First-principles data

We ran r2SCAN+rVV10 on the band of the symmetric N-H stretch of weakly hydrogen-bonded NH2 bonded to Al (3 modes per cell) at the reacting site after the step N-H* + HfCl4 → N-HfCl3* + HCl on NH$_{2}$/H-terminated AlN(10$\bar{1}$0) (one NH$_{2}$ on each surface Al, one H on each surface N) (simulation cell of 0.9 nm²) (remark: noisy force constants; the product may have lower forms; rough for a hydrogen-bonded group) and found that its anharmonic wavenumber (Morse estimate) is 3312 cm-1.
When the reaction O-H* + HfCp2Me2 → O-Hf(C5H5)2Me* + CH4 (HfCp2Me2 = bis(cyclopentadienyl)dimethylhafnium) at a full inhibitor layer of trimethoxy(propyl)silane (bound by Si(nPr)(OMe)3 + H* → SiC5H13O2* + CH4O; 2.5 per nm²) on non-crystalline HfO$_{2}$ with 6.7 surface OH groups per square nanometer (1.19 nm² supercell, gas pressure 10 Pa) is calculated with transition-state theory on r2SCAN+rVV10 (remark: not checked against measurements; from a constrained structure, not a true saddle; one patch of a glass that a learned potential made; the final products' energy is unknown; with estimated vibrations), the log10 of the net rate per site in s⁻¹, ignoring competing reactions (150 °C) is -38.9, the log10 of the net rate per site in s⁻¹, ignoring competing reactions (250 °C) is -32.0 and the log10 of the net rate per site in s⁻¹, ignoring competing reactions (350 °C) is -27.3.
When a Ga atom (neighbours O at 1.77, 1.80 and 1.81 Å; nearest metal Zn at 2.93 Å; 2.48 Å from the defect) at an O vacancy (charge +2; the missing O was bonded to 1 Ga and 3 Zn; nearest metals Ga at 2.5 Å, Zn at 2.6 Å, Zn at 2.7 Å, Zn at 2.8 Å and Ga at 3.6 Å) in amorphous Ga-Zn oxide (Ga:Zn = 1:1) is calculated with LAK ΔSCF on r2SCAN geometries (remark: not checked against measurements; a learned potential made the glass; includes a lasting rearrangement of the glass; without the cell's charged background, about 0.2 eV higher per unit of positive charge), the core-level Ga 2p binding-energy shift (relative to its element's mean in the defect-free film) is 0.95 eV.
We ran r2SCAN meta-GGA on an O atom (bonded to 3 In and 1 Zn; 2.56 Å from the defect) at an O vacancy holding one H (charge -1; as H on metal; the missing O was bonded to 2 In and 1 Ga; nearest metals Zn at 1.5 Å, In at 1.9 Å, Zn at 2.1 Å, Zn at 2.6 Å and Ga at 3.0 Å) in amorphous InGaZnO$_{4}$ cooled from the melt at 270 K/ps (remark: such values missed their lab check; a learned potential made the glass; metals trap two of the electrons, and in HSE06 such forms are almost never as stable as charge +1; includes a lasting rearrangement of the glass) and found that its quadrupole coupling C_Q of ¹⁷O is 1.45 MHz and its field-gradient asymmetry η is 0.48.
When e + AlCl(SH) → SH + AlCl+ + 2e (dissociative ionization, gas phase) is calculated with ωB97M-V//ωB97X-D3(BJ) (remark: not checked against measurements), the thermochemical threshold energy at 0 K is 11.13 eV.
When the reaction O-H* + Ta(NMe2)5 → O-Ta(NMe2)4* + HNMe2 (Ta(NMe2)5 = pentakis(dimethylamido)tantalum) on TiN(111) terminated by a full O overlayer where the next N plane would sit, with one H per three O (supercell area of 0.93 nm²) is calculated with r2SCAN+rVV10 (remark: this method missed its lab check on barriers; from a constrained structure, not a true saddle), the activation barrier (from the adsorbed state) is 1.46 eV and the transition-state energy (relative to the separated reactants) is 0.34 eV.
When an O atom (neighbours Ga at 1.90 Å (which has 3 O), Zn at 2.00 Å (4 O), Zn at 2.00 Å (4 O), Zn at 2.03 Å (4 O); 2.86 Å from the defect) at an O vacancy holding one H (charge -1; as H on metal; the missing O was bonded to 1 Ga and 2 Zn; nearest metals Zn at 1.8 Å, Zn at 2.1 Å, Zn at 2.7 Å, Zn at 2.7 Å and Ga at 2.9 Å) in amorphous gallium-zinc oxide (1:5 Ga:Zn) is calculated with HSE06 on r2SCAN geometries (remark: such values missed their lab check; a learned potential made the glass; metals trap two of the electrons, and in HSE06 such forms are almost never as stable as charge +1), the quadrupole coupling C_Q of ¹⁷O is -2.89 MHz and the field-gradient asymmetry η is 0.53.
When SiCl$_{3}$CH$_{3}$* → CH$_{3}$* + SiCl$_{3}$* on Ni-terminated δ-Ni$_{2}$Si(100) (lattice parameters b < a < c) is calculated with harmonic transition-state theory on RPBE//rev-vdW-DF2, the log10 of the forward rate constant in s⁻¹ (200 °C) is 1.7, the log10 of the forward rate constant in s⁻¹ (300 °C) is 3.5, the log10 of the forward rate constant in s⁻¹ (400 °C) is 4.8, the log10 of the backward rate constant in s⁻¹ (300 °C, per site at unit coverages) is 2.9 and the log10 of the reaction probability per collision from the gas (300 °C) is -13.3.
We ran transition-state theory on r2SCAN+rVV10 on the reaction Hf(NMe2)4 → Hf(NMe2)3* + NMe2* (Hf(NMe2)4 = tetrakis(dimethylamido)hafnium) at a full inhibitor layer of ethanethiol (bound by EtSH → C2H5S* + ½ H2; 6.3 per nm²), less one molecule per cell, on Ru (0001), bare (1.57 nm² supercell, gas pressure 10 Pa) (remark: not checked against measurements; a structure isn't fully relaxed; from a constrained structure, not a true saddle; the inhibitors move aside, over an unknown barrier; with estimated vibrations) and found that its log10 of the prefactor of the reaction from the adsorbed state in s⁻¹ (250 °C) is 8.6 and its log10 of the rate constant of the reaction from the adsorbed state in s⁻¹ (250 °C) is -22.7.
We ran r2SCAN+rVV10 on the reaction 2 Sb (top layer) → Sb2(g) + a dimer vacancy (desorption of a group V dimer) at the two atoms of one dimer (bare Sb and bare Sb) on clean Ge(001)-(2×1) (surface supercell of 2.56 nm²) (remark: not checked against measurements) and found that its reaction energy (to the separated products) is 5.36 eV.
We ran GGA-PBEsol on a perfect crystal of bcc Mo (pulled normal to (114) at 0 K with the lateral lattice held and no shear, in its smallest cell, which allows no slip) (remark: not checked against measurements) and found that its ideal tensile strength (the highest normal stress) is 42.4 GPa.
We ran PBE0-D3(BJ)//ωB97X-D3(BJ) on the gas-phase dissociative electron attachment e⁻ + GeMe3(NHMe) → GeMe2(NHMe)⁻ + CH3 (remark: not checked against measurements) and found that its thermochemical threshold energy at 0 K is 2.07 eV.
When Si$_{2}$H$_{6}$ on the bare (001) surface of TiSi$_{2}$ in the C54 structure (molecular adsorption, coverage 0.64 nm⁻²) is calculated with r2SCAN+rVV10 (remark: partly dissociated, with a bond stretched by over 18%; the thin slab distorts; the surface is metastable, as it has a lower form; at best metastable, as a reacted form is lower in r2SCAN+rVV10), the shortest bond from adsorbate Si to surface Ti is 2.59 Å, the shortest bond from adsorbate Si to surface Si is 2.36 Å, the shortest bond from adsorbate H to surface Ti is 1.87 Å, the largest change in Si-Si bond length on adsorption is 0.503 Å and the largest change in Si-H bond length on adsorption is 0.272 Å.
We ran GGA-PBEsol on a random distribution of P on the Si sublattice of cobalt monosilicide (P2$_{1}$3, No. 198) (c = 12.0/100 per lattice site, or 24% relative to Si sites only) and found that its density of states at the Fermi level is 0.52 states/(eV atom).
We ran HSE06 on r2SCAN geometries on the (111) coherent twin boundary in indium antimonide (F$\bar{4}$3m, No. 216) (rotational twin, ε$_{xx}$ = ε$_{yy}$ = +2% (x, y in the twin plane)) (remark: the cell has little or no gap) and found that its step in an electron's potential energy across the fault (going towards the cation face) is 0.007 eV.
When the gas-phase formation of Ga(CH$_{3}$O)F$_{2}$ and HF from GaF$_{3}$ and CH$_{3}$OH by protonolysis is calculated with CCSD(T)//ωB97X-D3(BJ), the reaction enthalpy at 298 K is 13.2 kJ/mol.